{"compound": "AlCu5", "space_group": "C2/m", "method": "EAM (force field)", "lowest zone-centre optic mode frequency (negative when imaginary) [cm^-1]": 93.65}